Calculated properties

[PBEsol] wurtzite AlN with Mg on 16.7% of the cation sites and Zr on 16.7% of the cation sites, (0001) film at +1% biaxial strain, one quasi-random Al32Mg8Zr8N48 cell (remark: not checked against measurements): open-circuit LA velocity along c, v_L^D = 8.20 km s⁻¹
[HSE06] Li and V co-doped wurtzite AlN (8.33% and 8.33% of cation sites, respectively), zero pressure, one Al₄₀Li₄V₄N₄₈ SQS (remark: only r2SCAN+rVV10 found the lowest electronic state): open-circuit LA velocity along c, v_L^D = 9.09 km s⁻¹
[PBEsol] Sr and Ti co-doped wurtzite AlN (25% and 25% of cation sites, respectively), zero pressure, one Al₂₄Sr₁₂Ti₁₂N₄₈ SQS: open-circuit LA velocity along c, v_L^D = 7.08 km s⁻¹
[LDA] Ca and Hf co-doped wurtzite Al₀.₇₅Sc₀.₂₅N (4.17% and 4.17% of cation sites, respectively), zero pressure, one Al₃₂Sc₁₂Hf₂Ca₂N₄₈ SQS: open-circuit LA velocity along c, v_L^D = 8.30 km s⁻¹
[PBEsol] wurtzite Al0.75Sc0.25N with Hf on 6.25% of the cation sites and compensating vacancies on 2.08% of the cation sites, (0001) film at -2% biaxial strain, one quasi-random Al32Sc12Hf3N48 cell (remark: not checked against measurements): open-circuit LA velocity along c, v_L^D = 8.14 km s⁻¹
[r2SCAN] wurtzite Al0.83Sc0.17N with La on 8.33% of the cation sites, stress-free, one quasi-random Al36Sc8La4N48 cell: open-circuit LA velocity along c, v_L^D = 8.77 km s⁻¹
[LDA] wz-AlN with La on 16.7% of all cation sites, added plane by plane to adjacent (0001) layers, Al₄₀La₈N₄₈ periodic cell, no epitaxial constraint, relaxed lattice: open-circuit LA velocity along c, v_L^D = 8.39 km s⁻¹
[r2SCAN+rVV10] wurtzite GaN with B on 12.5% of the cation sites, stress-free, one quasi-random Ga42B6N48 cell (remark: not checked against measurements): open-circuit LA velocity along c, v_L^D = 8.29 km s⁻¹